Within PET-OMat-S (machine-learned potential), orthorhombic Cs2PdBi2 (Cmcm) is found to have an atomic volume of 43.5 Å³/atom. Within SCAN, tetragonal Nb3Si2 (P4/mbm) is found to have an atomic volume of 15.9 Å³/atom.